{"compound": "Rb2AuCl", "space_group": "R3m, #160", "method": "sX-LDA", "calculated E_g [eV]": 2.3}